α-Ga2O3 (R-3c) with Nb on 3.12% of the Ga sites (1.3×10²¹ cm⁻³), periodic array of neutral dopants, at the undoped r2SCAN lattice, no spin-orbit coupling by r2SCAN (remark: not checked against measurements; dopant states pin the Fermi level, so the carrier count is an estimate) -> lowest min.-spin Nb d-level centroid in the CB, E − E_VBM 5.57 eV, bottom of the lowest minority-spin Nb d level in the conduction band, above the valence band edge 5.44 eV, top of the lowest Nb d level in the minority-spin channel of the conduction band above the valence band maximum 5.71 eV, fractional occupation of the lowest minority-spin Nb d level in the CB 0.0 %, share on Nb of the lowest minority-spin Nb d level in the conduction band 67 %
rutile GeO2 (P42/mnm) with Nb on 4.17% of the Ge sites (1.5×10²¹ cm⁻³), periodic array of neutral dopants, at the undoped r2SCAN lattice, no spin-orbit coupling by HSE06 on r2SCAN geometries (remark: not checked against measurements) -> lowest min.-spin Nb d-level centroid in the CB, E − E_VBM 5.61 eV, bottom of the lowest minority-spin Nb d level in the conduction band, above the valence band edge 5.49 eV, top of the lowest Nb d level in the minority-spin channel of the conduction band above the valence band maximum 5.67 eV, fractional occupation of the lowest minority-spin Nb d level in the CB 0.0 %, share on Nb of the lowest minority-spin Nb d level in the conduction band 66 %
rutile GeO2 (P42/mnm) with Nb on 6.25% of the Ge sites (2.2×10²¹ cm⁻³), periodic array of neutral dopants, at the undoped r2SCAN lattice, no spin-orbit coupling by HSE06 on r2SCAN geometries (remark: not checked against measurements) -> lowest min.-spin Nb d-level centroid in the CB, E − E_VBM 5.66 eV, bottom of the lowest minority-spin Nb d level in the conduction band, above the valence band edge 5.52 eV, top of the lowest Nb d level in the minority-spin channel of the conduction band above the valence band maximum 5.76 eV, fractional occupation of the lowest minority-spin Nb d level in the CB 0.0 %, share on Nb of the lowest minority-spin Nb d level in the conduction band 68 %